First-principles data

Crystal; Theory; Remark; Result
AlN(000-1) with an Au3In overlayer; r2SCAN with HSE06 band edges; this method failed its lab check; "n-SBH 3.69 eV; p-SBH 1.92 eV"
InAs(100) with a ZrIr2 overlayer; r2SCAN with HSE06 band edges; this method failed its lab check; "n-SBH -0.53 eV; p-SBH 0.78 eV"
Pd(111) on SrO-ended SrTiO3(001) (cubic perovskite structure); r2SCAN+rVV10; this method failed a lab check: a work of adhesion's change between two substrates; "interfacial cleavage energy 1.03 J m⁻²; metal–substrate work of adhesion Wa (not exceeding 2σ_metal) 1.03 J m⁻²; equilibrium contact angle 117 °"
F-43m AlP(110) on P-4m2 InGaP2(100) [zincblende (110)], fit 2; r2SCAN+rVV10; -; "interfacial separation energy per unit area 2.06 J m⁻²; minimum distance across the interface 2.37 Å; interface dipole -0.14 eV"
amorphous Be2Nb2O7 on Si; dielectric-dependent PBE0; "a learned potential made the glass; this method failed its lab check"; calculated forbidden gap width of the dielectric 5.556 eV
P-3m1 Mg(OH)2(0001) on Pm-3m RuAl(110); r2SCAN+rVV10; this method missed its lab check; "bulk static εzz of the film material (z along the film normal) 4.10; optical permittivity ε_opt of the film material (bulk crystal, along the film normal) 2.56"
film of orthorhombic Si2N2O(100) on hexagonal InN(10-10); r2SCAN+rVV10 with HSE06 band edges; -; "valence band offset ΔEv (positive if lower in InN) -1.51 eV; conduction band offset ΔEc (positive if lower in InN) 4.46 eV"
In0.25Al0.75As0.4375Sb0.5625/In0.125Al0.375Ga0.5Sb on GaSb(001); HSE06+SOC; -; "conduction band offset ΔEc (positive if lower in In0.25Al0.75As0.4375Sb0.5625) 0.070 eV; valence band offset ΔEv (positive if lower in In0.125Al0.375Ga0.5Sb) -0.426 eV; calculated energy gap of In0.25Al0.75As0.4375Sb0.5625 1.371 eV; calculated energy gap of In0.125Al0.375Ga0.5Sb 1.014 eV"